We ran r2SCAN on LaPr3Al4O12 (01-18) (space group R32) (remark: 4f levels left out) and found that its ionization energy is 6.55 eV. We ran r2SCAN on delta-strontium metasilicate (001) and found that its ionization energy is 6.00 eV. When chalcopyrite silver gallium ditelluride (110) is calculated with r2SCAN, the ionization energy is 5.39 eV. We ran r2SCAN on KTa3O8 (001) (space group P21/c) and found that its ionization energy is 7.12 eV. When BeSnAsP (010) (space group Cc) is calculated with r2SCAN, the ionization energy is 5.24 eV. We ran r2SCAN on MgGa2SnN4 (110) (space group Pmn21) and found that its ionization energy is 5.42 eV. When BaPd2S4 (201) (space group P21/m) is calculated with r2SCAN, the ionization energy is 4.65 eV. When CdZnGe2P4 (100) (space group I-4) is calculated with r²SCAN+rVV10, the ionization energy is 5.22 eV. When anticotunnite disodium sulfide (100) is calculated with r²SCAN+rVV10, the ionization energy is 3.43 eV. We ran r2SCAN on Ca2Cu3SbO6 (11-20) (space group R-3c) and found that its ionization energy is 4.84 eV. When CdAlBiTe (11-20) (space group R3m) is calculated with PBEsol, the ionization energy is 4.74 eV. When AlGeP (11-20) (space group P3m1) is calculated with r2SCAN, the ionization energy is 5.21 eV. When Hf3WN6 (110) (space group Cmc21) is calculated with r2SCAN, the ionization energy is 5.57 eV. When the (102) surface of Cu2InBSe4 (space group I-42m) is calculated with r2SCAN, the ionization energy is 5.15 eV. We ran r²SCAN+rVV10 on Ba2BiInS5 (010) (space group Cmc21) and found that its ionization energy is 5.79 eV. We ran r²SCAN+rVV10 on AgZnGaTe3 (011) (space group C2221) and found that its ionization energy is 5.40 eV.